{"compound": "tetragonal BaSrY26Zn5S23", "space_group": "P4/mmm", "method": "r2SCAN meta-GGA", "atomic volume [Å^3/atom]": 22}
{"compound": "rhombohedral LiCuZnTe2", "space_group": "R3m", "method": "HSE06 hybrid DFT", "atomic volume [Å^3/atom]": 25}
{"compound": "cubic Na3Al2V3O12", "space_group": "Ia-3d", "method": "DD-r2SCANH", "theoretical energy gap [eV]": 6.3}
{"compound": "monoclinic RbTlTi2O5", "space_group": "Cm", "method": "HSE06 hybrid DFT", "E_form [eV/atom]": -2.5}
{"compound": "rhombohedral dilithium chromate (Li2CrO4)", "space_group": "R-3", "method": "r2SCAN meta-GGA", "bulk modulus [GPa]": 50}
{"compound": "tetragonal SrB2C2", "space_group": "I4/mcm", "method": "r2SCAN meta-GGA", "calculated density [g/cm3]": 3.73, "energy relative to competing phases [meV atom⁻¹]": -33, "cohesive energy (E_coh) [eV/atom]": 6.26}
{"compound": "tetragonal ZnMo2O7", "space_group": "P-42_1m", "system": "no spin", "method": "r2SCAN+U", "theoretical energy gap [eV]": 3.0}
{"compound": "BaSr2Ge3O9", "space_group": "P-1", "method": "r2SCAN meta-GGA", "hole polaron level above the VBM [eV]": 2.35, "STH binding energy [eV]": 1.00}
{"compound": "hexagonal Ta3NbN4", "space_group": "P-62m", "method": "r2SCAN meta-GGA", "atomic volume [Å^3/atom]": 11}
{"compound": "alpha-dirhodium trioxide", "method": "r2SCAN+rVV10", "total magnetic moment per atom [μB per atom]": 0.0}
{"compound": "Li2SrO2", "space_group": "P-3m1", "method": "r2SCAN+rVV10", "shear modulus μ [GPa]": 56, "Young's modulus [GPa]": 138}
{"compound": "orthorhombic FeCoB8", "space_group": "Pmn2_1", "method": "r2SCAN meta-GGA", "calculated density [g/cm3]": 4.66, "energy relative to competing phases [meV atom⁻¹]": 51, "cohesive energy (E_coh) [eV/atom]": 5.95, "density of states at the Fermi energy [per eV per atom]": 0.15}
{"compound": "Ti2Mo4CoAl", "space_group": "R-3m", "system": "(12-38) surface", "method": "r2SCAN meta-GGA", "specific surface energy [J/m2]": 2.7}
{"compound": "tetragonal TiCoGa4Al", "space_group": "P4/mmm", "method": "r2SCAN meta-GGA", "bulk modulus [GPa]": 124}
{"compound": "tetragonal SrCa2SbI3 (100) surface", "space_group": "P4/mmm", "method": "r2SCAN meta-GGA", "specific surface energy [J/m2]": 0.3}
{"compound": "orthorhombic GdWN3 (001) surface", "space_group": "Pna2_1", "method": "r2SCAN meta-GGA", "remark": "may be polar", "specific surface energy [J/m2]": 1.8}